First-principles data

Within PBEsol on rescaled r2SCAN geometries, cleavage fracture on (11-20) planes in rhombohedral elemental bismuth in R-3m, no. 166 (A7 structure, cut between atomic planes 2.27 Å apart) (remark: not checked against measurements) is found to have a rigid work of separation (both faces together, unrelaxed) of 1.276 J/m² and a peak traction (in rigid separation, estimated at r2SCAN's peak opening) of 8.06 GPa.